DFT results

Task: estimate the transition-state theory on optB88-vdW//r2SCAN+rVV10 result for the reaction [C2H3O2]* + WCl5 → Cl* + [C2H3O2]WCl4 at a full inhibitor layer of acetic acid (bound by AcOH + OH* → C2H3O2* + H2O; 3.4 per nm²), less one molecule per cell, on amorphous SiO2 surface bearing 4.1 OH groups per nm² (A = 1.45 nm², P = 10 Pa) (remark: not checked against measurements; an unconfirmed saddle; one patch of a glass that a learned potential made; the slab has a lower form; with estimated vibrations).
Answer: common logarithm of the forward reaction rate coefficient (per second, from the adsorbed state) at 400 °C 0.7

Task: estimate the transition-state theory on HSE06-D3(BJ)//r2SCAN+rVV10 result for the reaction O-[C4H12NSi]* + MoOCl4 → O-MoCl4(O[C4H12NSi])* at a full inhibitor layer of bis(dimethylamino)dimethylsilane (bound by SiMe2(NMe2)2 + H* → SiC4H12N* + C2H7N; 1.8 per nm²) on amorphous Al2O3 with 7.2 OH per nm² (1.11 nm² cell, gas at 10 Pa) (remark: not checked against measurements; from a constrained structure, not a true saddle; its electronic state is in doubt; one patch of a glass that a learned potential made; the slab has a lower form; with estimated vibrations).
Answer: common logarithm of the forward reaction rate coefficient (per second, from the adsorbed state) at 400 °C 0.2

Q: What does transition-state theory on rev-vdW-DF2//r2SCAN+rVV10 give for the reaction [C2H3O2]* + HfCp2Cl2 → Cl* + [C2H3O2]Hf(C5H5)2Cl* (HfCp2Cl2 = dichlorobis(cyclopentadienyl)hafnium) at a full inhibitor layer of acetic acid (bound by AcOH → C2H3O2* + ½ H2; 7.6 per nm²), less one molecule per cell, on bare Ru(0001) (1.57 nm² cell, gas at 10 Pa) (remark: not checked against measurements; from a constrained structure, not a true saddle; with estimated vibrations)?
A: The common logarithm of the forward reaction rate coefficient (per second, from the adsorbed state) at 250 °C is -7.8.

Q: What does transition-state theory on optB88-vdW//r2SCAN+rVV10 give for the reaction N-H* + Ru(EtCp)(dmpd) → N-Ru(dmpd)* + EtCpH (Ru(EtCp)(dmpd) = (2,4-dimethylpentadienyl)(ethylcyclopentadienyl)ruthenium) at a full inhibitor layer of butanal (bound by butanal → C4H8O*; 0.9 per nm²) on amorphous Si3N4 with 4.3 NH2 and 4.3 NH per nm² (1.16 nm² cell, gas at 10 Pa) (remark: not checked against measurements; crowded by its periodic images; its edge-sharing tetrahedra may be unusually reactive; one patch of a glass that a learned potential made; the slab has a lower form; with estimated vibrations)?
A: The common logarithm of the forward reaction rate coefficient (per second, from the adsorbed state) at 250 °C is -6.0.

Task: estimate the transition-state theory on rev-vdW-DF2//r2SCAN+rVV10 result for the reaction O-[C6H11]* + MoCl5 → O-MoCl4* + [C6H11]Cl at a full inhibitor layer of 3-hexyne (bound by hexyne + H* → C6H11*; 2.5 per nm²) on amorphous HfO2 with 6.7 OH per nm² (1.19 nm² cell, gas at 10 Pa) (remark: not checked against measurements; an unconfirmed saddle; one patch of a glass that a learned potential made; the adsorbed precursor is ionized, so this holds only at about one per cell; with estimated vibrations).
Answer: common logarithm of the forward reaction rate coefficient (per second, from the adsorbed state) at 400 °C 2.3

Task: estimate the transition-state theory on rev-vdW-DF2//r2SCAN+rVV10 result for the reaction Mo(NtBu)2(NMe2)2 → Mo(NtBu)2(NMe2)* + NMe2* (Mo(NtBu)2(NMe2)2 = bis(tert-butylimido)bis(dimethylamido)molybdenum) at a full inhibitor layer of bis(dimethylamino)dimethylsilane (bound by SiMe2(NMe2)2 → SiC6H17N2* + ½ H2; 2.0 per nm²) on bare Mo(110) (1.54 nm² cell, gas at 10 Pa) (remark: not checked against measurements; a higher saddle may lie on the way; an unconfirmed saddle; the inhibitors move aside, over an unknown barrier; with estimated vibrations).
Answer: common logarithm of the forward reaction rate coefficient (per second, from the adsorbed state) at 250 °C -24.3

Task: estimate the transition-state theory on optB88-vdW//r2SCAN+rVV10 result for the reaction Hf(NMe2)4 → C8H23HfN4* + H* (by C-H scission; Hf(NMe2)4 = tetrakis(dimethylamido)hafnium) at a full inhibitor layer of butylamine (bound by BuNH2 → C4H10N* + ½ H2; 6.1 per nm²), less one molecule per cell, on bare copper(111) (A = 1.48 nm², P = 10 Pa) (remark: not checked against measurements; with estimated vibrations).
Answer: common logarithm of the forward reaction rate coefficient (per second, from the adsorbed state) at 250 °C -15.7

Task: estimate the transition-state theory on optB88-vdW//r2SCAN+rVV10 result for the reaction RuCp2 → C10H9Ru* + H* (by C-H scission, on the surface's metal atoms; RuCp2 = bis(cyclopentadienyl)ruthenium) at a full inhibitor layer of acetic acid (bound by AcOH → C2H3O2* + ½ H2; 5.6 per nm²) on clean (100) surface of TiN (A = 1.78 nm², P = 10 Pa) (remark: not checked against measurements; from a constrained structure, not a true saddle; with estimated vibrations).
Answer: common logarithm of the forward reaction rate coefficient (per second, from the adsorbed state) at 250 °C -33.4

Q: What does transition-state theory on rev-vdW-DF2//r2SCAN+rVV10 give for the reaction [S]* + SiH2I2 → I* + [S]SiH2I* at a full inhibitor layer of butanethiol (bound by BuSH → C4H9* + S* + ½ H2; 2.7 per nm²) on bare tungsten(110) (A = 1.48 nm², P = 10 Pa) (remark: not checked against measurements; with estimated vibrations)?
A: The common logarithm of the forward reaction rate coefficient (per second, from the adsorbed state) at 400 °C is 8.5.

Task: estimate the transition-state theory on rev-vdW-DF2//r2SCAN+rVV10 result for the reaction [C2H3O2]* + HfCl4 → Cl* + [C2H3O2]HfCl3* at a full inhibitor layer of acetic acid (bound by AcOH + OH* → C2H3O2* + H2O; 4.1 per nm²), less one molecule per cell, on amorphous TiO2 surface bearing 4.1 OH groups per nm² (A = 1.46 nm², P = 10 Pa) (remark: not checked against measurements; one patch of a glass that a learned potential made; with estimated vibrations).
Answer: common logarithm of the forward reaction rate coefficient (per second, from the adsorbed state) at 250 °C 4.6

Task: estimate the transition-state theory on HSE06-D3(BJ)//r2SCAN+rVV10 result for the reaction GeCl4 → GeCl3* + Cl* (opening one of the surface's Si-Si bonds) on Si(100)-(2×1), with one H on each dimer atom (1.18 nm² cell, gas at 10 Pa) (remark: r2SCAN+rVV10 missed its lab check on sticking probabilities; from a constrained structure, not a true saddle; with estimated vibrations).
Answer: common logarithm of the forward reaction rate coefficient (per second, from the adsorbed state) at 250 °C -2.7

Q: What does transition-state theory on optB88-vdW//r2SCAN+rVV10 give for the reaction CoCp2 → Co(C5H5)* + C5H5* (CoCp2 = bis(cyclopentadienyl)cobalt) at a full inhibitor layer of acetylacetone (enol) (bound by Hacac → C5H7O2* + ½ H2; 2.7 per nm²) on bare cobalt(0001) (A = 1.47 nm², P = 10 Pa) (remark: not checked against measurements; a structure isn't fully relaxed; a surface atom is drawn up, over an unknown barrier; from a constrained structure, not a true saddle; the inhibitors move aside, over an unknown barrier; with estimated vibrations)?
A: The common logarithm of the forward reaction rate coefficient (per second, from the adsorbed state) at 250 °C is -34.3.

Q: What does transition-state theory on ωB97M-V//r2SCAN+rVV10 give for the reaction O-H* + Si3H8 → O-SiH2(SiH3)* + SiH4 on NH2/OH/NH-terminated amorphous Si2N2O (1.7, 3.4 and 3.4 groups/nm², respectively) (A = 1.18 nm², P = 10 Pa) (remark: r2SCAN+rVV10 missed its lab check on sticking probabilities; its edge-sharing tetrahedra may be unusually reactive; one patch of a glass that a learned potential made; the slab has a lower form; with estimated vibrations)?
A: The common logarithm of the forward reaction rate coefficient (per second, from the adsorbed state) at 250 °C is -4.1.

Task: estimate the transition-state theory on rev-vdW-DF2//r2SCAN+rVV10 result for the reaction O-H* + Ru(EtCp)2 → O-Ru(EtCp)* + EtCpH (Ru(EtCp)2 = bis(ethylcyclopentadienyl)ruthenium) at a full inhibitor layer of aniline (bound by aniline + OH* → C6H6N* + H2O; 3.6 per nm²) on wurtzite-structure (B4) CoO(0001) with 5.7 bridging OH per nm², standing in for the native oxide of cobalt (A = 1.40 nm², P = 10 Pa) (remark: not checked against measurements; a higher saddle may lie on the way; an unconfirmed saddle; other bonds change too; this method nearly closes the oxide's gap; with estimated vibrations).
Answer: common logarithm of the forward reaction rate coefficient (per second, from the adsorbed state) at 250 °C -14.8

Q: What does transition-state theory on rev-vdW-DF2//r2SCAN+rVV10 give for the reaction O-H* + HfCp2Cl2 → O-Hf(C5H5)Cl2* + CpH (HfCp2Cl2 = dichlorobis(cyclopentadienyl)hafnium) on Cu2O(100) slab with 5.6 bridge-bonded OH per nm² (native Cu oxide model) (A = 1.43 nm², P = 10 Pa) (remark: this method missed its lab check on sticking probabilities; with estimated vibrations)?
A: The common logarithm of the forward reaction rate coefficient (per second, from the adsorbed state) at 250 °C is 1.6.

Q: What does transition-state theory on optB88-vdW//r2SCAN+rVV10 give for the reaction HfCp(NMe2)3 → Hf(NMe2)3* + C5H5* (HfCp(NMe2)3 = (cyclopentadienyl)tris(dimethylamido)hafnium) on bare TiSi2(001) in the C54 phase (A = 1.57 nm², P = 10 Pa) (remark: r2SCAN+rVV10 missed its lab check on sticking probabilities; a higher saddle may lie on the way; the adsorbed molecule has a nearly broken bond; the slab has a lower form; with estimated vibrations)?
A: The common logarithm of the forward reaction rate coefficient (per second, from the adsorbed state) at 250 °C is 7.0.